{"compound": "polar orthorhombic (Pca21) HfO2", "system": "(111) film at +1% biaxial strain", "method": "DFT-r2SCAN", "remark": "not checked against measurements", "tr(ε^S)/3 (static, relative)": 22.6, "static dielectric constant perpendicular to the film plane at constant strain": 21.8, "average high-frequency dielectric constant ε∞": 4.70, "long-axis (a) static dielectric constant, strain-clamped": 19.8, "static relative permittivity εr along the b axis at constant strain": 25.0, "static dielectric constant parallel to the polarization axis c at constant strain": 23.2}
{"compound": "8-formula-unit SrTiO₃ perovskite supercell with 4 Ca substituted for Sr", "system": "one quasi-random cell, (001) film at -3% biaxial strain, space group P42mc, pseudocubic axes a ≤ b, single domain at 0 K and fixed strain", "method": "r2SCAN+rVV10 with PBEsol's Born charges and ε∞", "remark": "this method missed its lab check; the perovskite cell's tilts and polarity may come from its cation order; for one orientation of the dopants; the cell is polar, so this may be a frozen ferroelectric's response; omits the quantum motion that keeps real SrTiO3 non-polar", "avg. static dielectric constant κ": 40.2, "static dielectric constant εs normal to the film plane": 27.8, "εs along a": 46.5, "static relative permittivity along the b axis": 46.5, "c-axis static κ": 27.8}
{"compound": "Ge-doped t-Hf₀.₅Zr₀.₅O₂ (P42/nmc, 6.25% Ge on cation sites)", "system": "on a (111) polar-phase template at 0% epitaxial strain, in its own energetically favored orientation, one Hf₁₅Zr₁₅Ge₂O₆₄ quasirandom configuration", "method": "DFT-PBEsol", "remark": "the same calculation in r2SCAN+rVV10 missed its lab check", "tr(ε^S)/3 (static, relative)": 49.4, "out-of-plane static permittivity at fixed strain, fourfold axis about 55° from the film normal": 46.7, "smallest principal static relative permittivity, strain-clamped": 20.0, "middle principal static relative permittivity at fixed strain": 60.7, "largest principal low-frequency dielectric constant, clamped (fixed strain)": 67.4}
{"compound": "a (111) superlattice of perovskite SrTiO3 and CaZrO3", "system": "2 and 2 cation planes in turn, stress-free, space group R3, pseudocubic axes a ≤ b ≤ c, single domain at 0 K and fixed strain", "method": "DFT-PBEsol", "remark": "the same calculation in r2SCAN+rVV10 missed its lab check; the cell is polar, so this may be a frozen ferroelectric's response; omits the quantum motion that keeps real SrTiO3 non-polar", "avg. static dielectric constant κ": 39.5, "total (electronic + ionic) out-of-plane dielectric constant": 37.6, "εs along a": 39.3, "static relative permittivity along the b axis": 39.5, "c-axis static κ": 39.6}
{"compound": "Gd-substituted polar orthorhombic HfO₂ with Gd on 6.25% of cation sites and 1.56% of the O sites vacant to compensate it", "system": "(111)-oriented film at +2% biaxial strain, single Hf₃₀Gd₂O₆₃ special quasirandom structure", "method": "DFT-PBEsol", "remark": "not checked against measurements", "tr(ε^S)/3 (static, relative)": 26.0, "static dielectric constant perpendicular to the film plane at constant strain": 24.2, "average high-frequency dielectric constant ε∞": 5.07, "long-axis (a) static dielectric constant, strain-clamped": 21.6, "static relative permittivity εr along the b axis at constant strain": 27.7, "static dielectric constant parallel to the polarization axis c at constant strain": 28.7}
{"compound": "tetragonal (P42/nmc) Hf0.5Zr0.5O2 with Ni on 9.38% of the cation sites and compensating vacancies on 4.69% of the O sites", "system": "stress-free, one quasi-random Zr15Hf14Ni3O61 cell", "method": "DFT-r2SCAN", "remark": "the same calculation in r2SCAN+rVV10 missed its lab check; the tetragonal cell is distorted, and is tetragonal only on average; the atoms moved further after the cell was relaxed, which leaves some stress", "tr(ε^S)/3 (static, relative)": 27.1, "smallest principal static relative permittivity, strain-clamped": 20.4, "middle principal static relative permittivity at fixed strain": 30.0, "largest principal low-frequency dielectric constant, clamped (fixed strain)": 31.1}
{"compound": "Er-substituted polar orthorhombic HfO₂ with Er on 6.25% of cation sites and 1.56% of the O sites vacant to compensate it", "system": "(001)-oriented film at +2% biaxial strain, single Hf₃₀Er₂O₆₃ special quasirandom structure", "method": "DFT-PBEsol", "remark": "not checked against measurements", "tr(ε^S)/3 (static, relative)": 24.7, "static dielectric constant perpendicular to the film plane at constant strain": 24.9, "average high-frequency dielectric constant ε∞": 5.06, "long-axis (a) static dielectric constant, strain-clamped": 21.3, "static relative permittivity εr along the b axis at constant strain": 27.9, "static dielectric constant parallel to the polarization axis c at constant strain": 24.9}
{"compound": "t-phase HfO₂ (P42/nmc) with 6.25% Sr (cation-site basis) and 3.12% compensating O vacancies (O-site basis)", "system": "on a (001) polar-phase template at 0% epitaxial strain, in its own energetically favored orientation, one Hf₃₀Sr₂O₆₂ quasirandom configuration", "method": "DFT (LDA)", "remark": "the same calculation in r2SCAN+rVV10 missed its lab check; the tetragonal cell is distorted, and is tetragonal only on average", "tr(ε^S)/3 (static, relative)": 26.7, "clamped out-of-plane static dielectric constant with the c axis lying in the film plane": 27.9, "smallest principal static relative permittivity, strain-clamped": 23.2, "middle principal static relative permittivity at fixed strain": 27.7, "largest principal low-frequency dielectric constant, clamped (fixed strain)": 29.1}